At the PBEsol ΔSCF on r2SCAN+rVV10 geometries level, a C atom (bonded to N and 3 C) of intact adsorbed tBuNH2 on amorphous HfO2 with 6.7 OH groups/nm² (areal coverage of 0.84 per square nanometer) (remark: its lab check passed, but had no case like this; one small patch, and a learned potential made the glass) shows a core-level C 1s binding energy (from the vacuum level of the adsorbate-free surface, calibrated to one measured line) of 291.05 eV.
At the r2SCAN ΔSCF on r2SCAN+rVV10 geometries level, a C atom (bonded to 3 H and Al; C-Al 1.98 Å; one of 2 alike) of intact adsorbed AlMe3 on α-quartz SiO2(10-10) with 7.6 vicinal ≡Si-OH per nm² (areal coverage of 0.76 per square nanometer) (remark: its lab check passed, but had no case like this) shows a core-level C 1s binding energy (from the vacuum level of the adsorbate-free surface, calibrated to one measured line) of 288.75 eV.